PBEsol on HSE06 geometries gives an Au-for-Sn substitution (AuSn) in rutile stannic oxide (No. 136) (charge 0, spin 1/2, about C2h symmetry, nucleus: Sn with 6 O at 2.05 to 2.09 Å, 3.71 Å from the atom with the most spin, mean of 4 alike) (remark: the isotropic part lacks core polarization) an isotropic ¹¹⁹Sn hyperfine coupling constant A_iso of -33.3 MHz and an anisotropic part (A∥ − a)/2 of the ¹¹⁹Sn hyperfine interaction of -1.43 MHz.